Calculated properties

A sheet of GeSb$_2$Se$_2$Te$_2$ was studied in GGA-PBE, where its calculated smallest direct gap equals 0.623 eV.

Within GGA-PBEsol, Sc$_3$SbSeTe$_5$ [Cm] is found to have a mean distance from the Sc site to its 6 nearest neighbours of 2.902 Å.

Al3InN4 [P-43m] was studied in r2SCAN+D3(BJ), where its volume equals 11.5 Å³/atom.

Within PET-OMAD-S (machine-learned potential), PbZr$_3$O$_4$F$_6$ [Fm$\bar{3}$m] (external pressure of 16 GPa) is found to have a lowest optical phonon at the zone centre (negative if imaginary) of 72.47 cm⁻¹.

A sheet of GaS was studied in GGA-PBE, where its mean in-plane Young's modulus of the sheet equals 78.10 N/m.

WMo$_3$N$_4$ (tungsten molybdenum nitride) [P2/m] (-1.2% isotropic strain within the (010) plane) was studied in r2SCAN+D3(BJ)-ATM, where its density of states within about 0.2 eV of the Fermi level equals 0.416 states/eV per atom.

Within PET-OMat-S (machine-learned potential), MgCdSSe [Pmm2] is found to have a formation energy of -0.98 eV/atom.

Within GGA-PBEsol, Pd$_3$Nb$_2$Se$_8$ (palladium niobium selenide) [Pbam] (external pressure of 1.5 GPa) is found to have a lattice constant a of 10.39 Å, a lattice constant b of 14.89 Å, a lattice constant c of 3.522 Å, a density of 6.929 g/cm³, a mean distance to the nearest neighbour of 2.463 Å and a shortest distance from Pd to its first shell of neighbours of 2.407 Å.